We ran DFT-HSE06 on the point defect Si<sub>Bi</sub> (site 2 of 2) in rhombohedral Bi2 La1 O6 Sc1 in R3 (substituted fraction x = 1/6) (remark: doubtful: the cells may differ in a second way, such as a distortion that only some of them made, so their differences needn't come from the stated change) and found that its calculated largest E<sub>g</sub> near the Fermi energy is 1.710 eV and its calculated energy separation between the highest filled and lowest empty states is 0.000 eV.
In the lab, undoped Cu2CdSiS4 (orthorhombic, Pmn21) shows a band gap of 2.45 eV. When Pt substituting for Cd in Cu2CdSiS4 in Pmn21 (1 in 4) is calculated with HISS, the calculated largest E<sub>g</sub> near the Fermi energy is 1.513 eV and the calculated energy separation between the highest filled and lowest empty states is 0.932 eV.
When Cd4SSe3 in Pmm2 is calculated with DD-RSH-CAM, the calculated largest E<sub>g</sub> near the Fermi energy is 1.971 eV and the calculated energy separation between the highest filled and lowest empty states is 1.971 eV.
As measured, SnSe2 (P-3m1) has a band gap of 1.03 eV (n-type). When the point defect Si<sub>Se</sub> in CdI2-type stannic selenide (substituted fraction x = 1/18) is calculated with DFT-HSE06, the calculated largest E<sub>g</sub> near the Fermi energy is 0.389 eV and the calculated energy separation between the highest filled and lowest empty states is 0.389 eV.
When the neutral point defect V<sub>Ca</sub> in trigonal Ba1 Ca2 P2 in P-3m1 (cell size N<sub>atoms</sub> = 45) is calculated with DFT-PBEsol, the calculated largest E<sub>g</sub> near the Fermi energy is 1.291 eV and the calculated energy separation between the highest filled and lowest empty states is 0.000 eV.
When the neutral point defect H<sub>i</sub> in trigonal Cd1 Mg1 S6 Zn4 in P3m1 (cell size N<sub>atoms</sub> = 36) is calculated with B3LYP, the calculated largest E<sub>g</sub> near the Fermi energy is 2.386 eV and the calculated energy separation between the highest filled and lowest empty states is 0.000 eV.
When Cs2BaCd2Se4 in C2/m is calculated with DFT-PBEsol, the calculated largest E<sub>g</sub> near the Fermi energy is 1.442 eV and the calculated energy separation between the highest filled and lowest empty states is 1.442 eV.
When the neutral point defect In<sub>Sc</sub> in monoclinic Ga1 In3 N6 Sc2 in C2/m (cell size N<sub>atoms</sub> = 36) is calculated with DFT-HSE06 (remark: doubtful: the cells may differ in a second way, such as a distortion that only some of them made, so their differences needn't come from the stated change), the calculated largest E<sub>g</sub> near the Fermi energy is 1.579 eV and the calculated energy separation between the highest filled and lowest empty states is 1.579 eV.
When monoclinic As1 Cu1 O4 Tl2 in P2<sub>1</sub> is calculated with vdW-DF2, the calculated largest E<sub>g</sub> near the Fermi energy is 2.031 eV and the calculated energy separation between the highest filled and lowest empty states is 2.031 eV.
We ran DFT-HSE06 on the point defect Ni<sub>Au</sub> (4-fold site) in tetragonal Au1 Cl3 Fr1 in I4/mmm (substituted fraction x = 1/8) and found that its calculated largest E<sub>g</sub> near the Fermi energy is 0.819 eV, its calculated energy separation between the highest filled and lowest empty states is 0.819 eV, its net spin magnetization integrated over the cell is 1 μ_B and its largest local spin magnetic moment μ<sub>spin</sub> is 1.238 μ_B.
When the neutral point defect Sn<sub>i</sub> in trigonal Mg4 O8 Si1 Sn1 in P3m1 (cell size N<sub>atoms</sub> = 42) is calculated with HISS, the calculated largest E<sub>g</sub> near the Fermi energy is 3.645 eV and the calculated energy separation between the highest filled and lowest empty states is 3.645 eV.
As measured, undoped Cu2ZnSnSe4 (tetragonal, I-4) has a band gap of 1.0 eV. We ran DFT-PBEsol on the point defect Rh<sub>Cu</sub> in stannite-type copper zinc tin selenide (25% Rh-doped) and found that its calculated largest E<sub>g</sub> near the Fermi energy is 0.296 eV and its calculated energy separation between the highest filled and lowest empty states is 0.000 eV.
When copper-site vanadium in orthorhombic Cu2 Ge1 O4 in Fddd (substituted fraction x = 1/8) is calculated with DFT-HSE06 (remark: doubtful: the moment doesn't fit the electron count, so bands are partly filled on this k-mesh), the calculated largest E<sub>g</sub> near the Fermi energy is 2.231 eV, the calculated energy separation between the highest filled and lowest empty states is 0.000 eV, the net spin magnetization integrated over the cell is 1.5 μ_B and the largest local spin magnetic moment μ<sub>spin</sub> is 1.664 μ_B.
When the point defect Sn<sub>S</sub> in cubic Ag4 O4 S1 Te1 in P2<sub>1</sub>3 (substituted fraction x = 1/4) is calculated with DFT-r2SCAN, the calculated largest E<sub>g</sub> near the Fermi energy is 0.750 eV and the calculated energy separation between the highest filled and lowest empty states is 0.000 eV.
When the point defect Zn<sub>Cd</sub> in rhombohedral Al1 Cd1 Sb1 Te1 in R3m (substituted fraction x = 1/7) is calculated with evGW0@r²SCAN, the calculated largest E<sub>g</sub> near the Fermi energy is 1.915 eV and the calculated energy separation between the highest filled and lowest empty states is 1.915 eV.
When tetragonal C4 Fe1 Hg1 N4 S4 in I-4 is calculated with DFT-r2SCAN, the calculated largest E<sub>g</sub> near the Fermi energy is 1.331 eV and the calculated energy separation between the highest filled and lowest empty states is 0.337 eV.
When the neutral point defect V<sub>Cl</sub> in a sheet of Al1 Cl6 Co1 (cell size N<sub>atoms</sub> = 32) is calculated with DFT-HSE06 (remark: doubtful: the cells may be in different spin or electronic states, so their differences needn't come from the stated change), the calculated largest E<sub>g</sub> near the Fermi energy is 0.892 eV, the calculated energy separation between the highest filled and lowest empty states is 0.892 eV, the net spin magnetization integrated over the cell is 13 μ_B and the largest local spin magnetic moment μ<sub>spin</sub> is 3.058 μ_B.
We ran PBEsol+D3(BJ) on the point defect Sn<sub>Ge</sub> (site 1 of 2) in tetragonal Be1 Cd1 Ge2 P4 in I-4 (substituted fraction x = 1/10) and found that its calculated largest E<sub>g</sub> near the Fermi energy is 0.947 eV and its calculated energy separation between the highest filled and lowest empty states is 0.947 eV.
We ran DFT-HSE06 on Ba2CN2Br2 in C2/m and found that its calculated largest E<sub>g</sub> near the Fermi energy is 4.991 eV and its calculated energy separation between the highest filled and lowest empty states is 4.991 eV.
When monoclinic Cu1 O8 W2 Y1 in P2/c is calculated with HISS, the calculated largest E<sub>g</sub> near the Fermi energy is 3.119 eV and the calculated energy separation between the highest filled and lowest empty states is 3.119 eV.
Experiment gives undoped Cu2CdGeSe4 (orthorhombic, Pmn21) a band gap of 1.2 eV. When the point defect Te<sub>Se</sub> (site 3 of 3) in wurtzite-stannite copper cadmium germanium selenide (substituted fraction x = 1/16) is calculated with PBE0 (remark: doubtful), the calculated largest E<sub>g</sub> near the Fermi energy is 1.592 eV.
In experiments on undoped AlAs (F-43m), the band gap is 2.15 eV (300 K). We ran DFT (LDA) on the point defect In<sub>Al</sub> in aluminium arsenide (substituted fraction x = 1/16) and found that its calculated largest E<sub>g</sub> near the Fermi energy is 1.367 eV and its calculated energy separation between the highest filled and lowest empty states is 1.367 eV.
We ran DFT-HSE06 on trigonal Bi1 H1 Sr1 Zn1 in P3m1 and found that its calculated largest E<sub>g</sub> near the Fermi energy is 1.114 eV and its calculated energy separation between the highest filled and lowest empty states is 1.114 eV.
We ran r²SCAN+D3(BJ)-ATM on the neutral point defect Se<sub>i</sub> in triclinic As1 In3 Se4 Zn1 in P1 (cell size N<sub>atoms</sub> = 36) and found that its calculated largest E<sub>g</sub> near the Fermi energy is 0.973 eV and its calculated energy separation between the highest filled and lowest empty states is 0.973 eV.
We ran GW (G0W0 from r²SCAN) on S substituting for Se in Li4SeO5 in C2/c (1 in 4) and found that its calculated largest E<sub>g</sub> near the Fermi energy is 6.003 eV and its calculated energy separation between the highest filled and lowest empty states is 6.003 eV.
When Hf substituting for Ba in Ba2LaTaO6 in R-3 (12.5% Hf) is calculated with r²SCAN0, the calculated largest E<sub>g</sub> near the Fermi energy is 4.165 eV and the calculated energy separation between the highest filled and lowest empty states is 2.081 eV.
When the point defect Te<sub>Cl</sub> in tetragonal B1 Cl1 H4 Na2 O4 in P4/nmm (substituted fraction x = 1/4) is calculated with RS-DDH, the calculated largest E<sub>g</sub> near the Fermi energy is 4.982 eV, the calculated energy separation between the highest filled and lowest empty states is 0.000 eV, the net spin magnetization integrated over the cell is 1 μ_B and the largest local spin magnetic moment μ<sub>spin</sub> is 0.399 μ_B.
When the point defect As<sub>Se</sub> (site 1 of 5) in triclinic Hf1 S1 Se1 in P1 (substituted fraction x = 1/10) is calculated with HISS, the calculated largest E<sub>g</sub> near the Fermi energy is 0.825 eV, the calculated energy separation between the highest filled and lowest empty states is 0.000 eV and the largest local spin magnetic moment μ<sub>spin</sub> is 0.371 μ_B.
Measurements on P3N5 (amorphous) find an optical gap of 5.1 eV (film, approximate value). We ran TASK on the point defect As<sub>N</sub> (site 2 of 3) in alpha-phosphorus(V) nitride in C2/c (substituted fraction x = 1/20) and found that its calculated largest E<sub>g</sub> near the Fermi energy is 3.201 eV and its calculated energy separation between the highest filled and lowest empty states is 3.201 eV.
When the point defect Se<sub>Te</sub> (site 5 of 7) in rhombohedral Cd5 Te7 Zn2 in R3m (substituted fraction x = 1/21) is calculated with DFT-HSE06, the calculated largest E<sub>g</sub> near the Fermi energy is 1.505 eV and the calculated energy separation between the highest filled and lowest empty states is 1.505 eV.
In experiments on undoped Zn2SiO4 (willemite, R-3), the band gap is 5.4 eV. We ran DFT-HSE06 on H substituting for O in Zn2SiO4 in I-42d (1 in 16) and found that its calculated largest E<sub>g</sub> near the Fermi energy is 3.087 eV, its calculated energy separation between the highest filled and lowest empty states is 1.102 eV, its net spin magnetization integrated over the cell is 1 μ_B and its largest local spin magnetic moment μ<sub>spin</sub> is 0.075 μ_B.
When rhombohedral Al2 As5 B2 Ga1 in R3m is calculated with AM05, the calculated largest E<sub>g</sub> near the Fermi energy is 0.298 eV and the calculated energy separation between the highest filled and lowest empty states is 0.298 eV.